{"compound": "CuBeScS3", "space_group": "R3m", "method": "r²SCAN", "formation energy [eV/atom]": -1.36}
{"compound": "BaSr2Cu6Al3", "space_group": "P-3m1", "method": "GGA-PBEsol", "formation energy [eV/atom]": -0.21}
{"compound": "InSn2Cl5", "space_group": "Aea2", "method": "r2SCAN+rVV10", "formation energy [eV/atom]": -1.13}
{"compound": "KInGeTe4", "space_group": "I-4", "method": "r2SCAN+rVV10", "formation energy [eV/atom]": -0.48}
{"compound": "potassium thiogallate", "space_group": "C2/c", "method": "r²SCAN", "formation energy [eV/atom]": -1.19}
{"compound": "ordered BiBr0.5Cl0.5", "space_group": "C2/m", "method": "optB86b-vdW", "formation energy [eV/atom]": -0.60}
{"compound": "actinium oxide", "space_group": "P-3m1", "method": "r2SCAN+rVV10", "formation energy [eV/atom]": -3.66}
{"compound": "Pd3Ag5Cd8", "space_group": "Pm-3m", "method": "r²SCAN", "formation energy [eV/atom]": -0.21}
{"compound": "ScMo2B6", "space_group": "R-3m", "method": "r²SCAN", "formation energy [eV/atom]": -0.61}
{"compound": "cubic PbTiO3", "space_group": "Pm-3m", "method": "r2SCAN+rVV10", "formation energy [eV/atom]": -2.58, "measured": "PbTiO3 (P4mm): formation enthalpy -1195 kJ/mol (298 K)"}
{"compound": "TiTa2S6", "space_group": "P-31m", "method": "vdW-DF-cx", "formation energy [eV/atom]": -1.22}
{"compound": "RbSc3Te5", "space_group": "C2/m", "system": "spin polarisation off", "method": "r2SCAN+rVV10", "formation energy [eV/atom]": -1.46}
{"compound": "PbSb2S4", "space_group": "R-3m", "method": "HSE", "formation energy [eV/atom]": -0.27}
{"compound": "Li2Zr5S8", "space_group": "C2/m", "method": "r²SCAN", "formation energy [eV/atom]": -1.77}
{"compound": "TlV3O8", "space_group": "Pc", "method": "r²SCAN", "formation energy [eV/atom]": -2.31}
{"compound": "Ta3W2Rh3Si4", "space_group": "Pm", "method": "r²SCAN", "formation energy [eV/atom]": -0.62}